| Formula | Symmetry | Case | Theory | Result |
|---|---|---|---|---|
| monoclinic ordered MoS0.25Se0.25Te1.5 | Pm | - | HSE06@PBE | calculated smallest direct gap 1.149 eV |
| InGa7Se8 | P3m1 | -4.5% biaxial strain in the (0001) plane | PBE+D3(BJ) | strain normal to the (0001) plane 2.722 % |
| FeB-type TiSi | Pnma | +0.8% axial strain in the [001] direction | PBEsol | density of states within about 0.2 eV of the Fermi level 0.305 states/eV per atom; energy relative to the unstrained cell 0.784 meV/atom; uniaxial stress, positive in tension 2.287 GPa |
| trigonal ZnMg2S3 | P3m1 | - | PBE | energy of formation -1.20 eV per atom |